Computed values

FeVSb (#194) by HSE12 (remark: doubtful) -> magnetic moment 2.00 μB/atom
ZnCdI3Br (#1) by HSE06+D3(BJ) -> cell volume per atom 36.1 A^3/atom
AlGa4P2Sb3 (#160), fixed Ga4AlP2As3 cell by HISS -> computed Eg 0.80 eV
SnSi6C (#6), -2.25% isotropic strain within the (100) plane by PET-OMat-S (machine-learned potential) -> cell volume per atom 18.1 A^3/atom
AlTiC2 (#187) by HSE06 hybrid DFT -> mean density of states in a window of roughly ±0.2 eV centred on EF 0.416 states/eV per atom, Fermi velocity averaged over the Fermi surface 4.311 10⁵ m/s
GaInCu2Se2S2 (#42), -1.5% axial strain in the [010] direction by SevenNet-0 (machine-learned potential) -> energy relative to the unstrained structure 1.033 meV atom⁻¹, σ_uniaxial (tensile > 0) -1.002 GPa
InAuRa2O4 (#123), +1.5% isotropic strain within the (110) plane by HSE06 hybrid DFT -> computed Eg 2.59 eV
RhMo (#166) by DFT (PBEsol) -> formation enthalpy -0.04 eV atom⁻¹
rutile TiO2 (P42/mnm) by vdW-DF-cx -> energy relative to anatase -13.88 meV atom⁻¹
AlB2N3 (#119), under an applied pressure of 3 GPa by mBJ -> computed smallest valence-to-conduction band gap at the same k-point 5.048 eV
In4BNP4 (#160), fixed Ga4BNP4 cell by TM -> mean density of states in a window of roughly ±0.2 eV centred on EF 0.056 states/eV per atom
CoAuS2 (#166) by TASK -> CBM effective mass 0.48 m_0